Calculated properties

When monoclinic Tl$_3$Mn$_2$CrS$_6$ in C2/m, no. 12 is calculated with r2SCAN meta-GGA, the total DOS at the Fermi energy calculated with SOC is 0.34 per eV per atom.
We ran r2SCAN meta-GGA on trigonal Ta$_3$CrGa$_2$C$_2$ in P3m1, no. 156 and found that its total DOS at the Fermi energy calculated with SOC is 0.36 per eV per atom.
When monoclinic GaBi in C2/m, no. 12 is calculated with r²SCAN+rVV10, the total DOS at the Fermi energy calculated with SOC is 0.45 per eV per atom.
When monoclinic Ca$_3$PtAl$_3$ in C2/m, no. 12 is calculated with r2SCAN meta-GGA, the total DOS at the Fermi energy calculated with SOC is 0.56 per eV per atom and the E$_{coh}$ (SOC) is 3.74 eV atom⁻¹.
We ran r2SCAN meta-GGA on tetragonal La$_5$Ga$_2$Sn in I4/mcm, no. 140 and found that its total DOS at the Fermi energy calculated with SOC is 0.63 per eV per atom.
We ran r2SCAN meta-GGA on cubic ScW$_2$ in Fd-3m, no. 227 and found that its total DOS at the Fermi energy calculated with SOC is 1.05 per eV per atom and its E$_{coh}$ (SOC) is 6.30 eV atom⁻¹.
We ran r2SCAN meta-GGA on tetragonal Ba$_2$Au$_3$InSn$_4$ in P-4m2, no. 115 and found that its total DOS at the Fermi energy calculated with SOC is 0.32 per eV per atom.
When tetragonal Ba$_2$CaAg$_3$Sb$_4$ in P-4m2, no. 115 is calculated with r²SCAN+rVV10, the total DOS at the Fermi energy calculated with SOC is 0.12 per eV per atom.